DFT results

formula  case  method  remark  initial-state ΔBE(O 1s) vs. the O mean in the defect-free film [eV]  change in the atom's initial-state O 1s binding energy on introducing the defect [eV]
InGaZnO$_{4}$ (amorphous, low density, 5.53 g/cm³)  O atom (bonded to 2 In and 2 Ga; 2.75 Å from the defect) at an O vacancy holding one H (charge -1; as H on metal; the missing O was bonded to 1 In and 2 Ga; nearest metals Ga at 1.6 Å, In at 2.1 Å, Ga at 2.5 Å, Zn at 3.4 Å and In at 3.5 Å)  r²SCAN  not checked against measurements; a learned potential made the glass; metals trap two of the electrons, and in HSE06 such forms are almost never as stable as charge +1; includes a lasting rearrangement of the glass; without the cell's charged background, about 0.2 eV higher per unit of positive charge; with the core hole its sign may differ  0.24  -0.08